Calculated properties

AlInN₂ [No. 156], -1.5% uniaxial strain along [0001] by DFT (PBEsol) → lowest optical phonon at the zone centre (negative if imaginary) 143.6 cm⁻¹